Co3Ga2Ge in Cmmm, no spin | BEEF-vdW | density of states within about 0.4 eV of the Fermi level 0.740 states/eV per atom
CsH3Cu2S2O10 in C2/m | r2SCAN | density 3.582 g/cm³ | mean distance to the nearest neighbour 1.489 Å | lattice constant a 8.960 Å | lattice constant b 6.277 Å | lattice constant c 8.723 Å | β of the conventional cell 113.0 °
Hg3MgSTe3 in Amm2 | HSE06 | volume 32.4 Å³ per atom
PdS2SiTe in C2/m | r2SCAN+rVV10 | electron effective mass 0.41 electron masses
palladium tin selenide (PdSnSe4) in C2/m, relaxed from P-1 | LDA | energy relative to the C2/m structure 0.00 meV/atom
SrPd3Li2 in P6/mmm | PET-OMat-S (machine-learned potential) | formation energy -0.53 eV per atom
intermetallic Mn3NbFe2 in P4/mmm | HISS | theoretical band gap 0.00 eV
LaGa2 in P6/mmm, +2% uniaxial strain along [1-100], other dimensions held | r2SCAN | mean distance to the nearest neighbour 2.782 Å | shortest distance from Ga to its first shell of neighbours 2.496 Å | longest distance from Ga to its first shell of neighbours 2.520 Å
Au2AgSb in P4/mmm | SevenNet-l3i5 (machine-learned potential) (remark: without LO-TO splitting) | highest zone-center phonon 130 cm⁻¹
manganese ruthenium gold antimonide (Mn2RuAuSb2) in P-4m2, +2% uniaxial strain parallel to [110] | PBEsol | volume 19.4 Å³ per atom
niobium cobalt germanide (NbCoGe) in Pnma | r2SCAN | density of states within about 0.4 eV of the Fermi level 0.538 states/eV per atom
intermetallic IrCo3Ru in R3m | PBEsol | density 13.14 g/cm³ | mean distance to the nearest neighbour 2.490 Å | lattice constant a 2.589 Å | lattice constant c 30.69 Å | mean distance from the Ru site to its 12 nearest neighbours 2.566 Å
Fe2O3 in Ia-3 | AM05 (remark: doubtful: it includes the strain energy of another functional's geometry) | formation energy -1.07 eV per atom; vs measured: Fe2O3 (haematite, R-3c): formation enthalpy = -824.2 kJ/mol (298.15 K)
chromium tungsten nitride (CrWN2) in Cm | OFR2 (remark: doubtful: it includes the strain energy of another functional's geometry) | formation energy -0.59 eV per atom
magnesium cadmium iodide (Mg2CdI6) in C2/m | rev-vdW-DF2 (remark: doubtful) | hole mass (harmonic mean over directions) 0.959 m_e
C32H30O8S2 in P-1 | PET-OMAD-S+D3(BJ) (machine-learned potential) (remark: without LO-TO splitting) | highest zone-center phonon 3107 cm⁻¹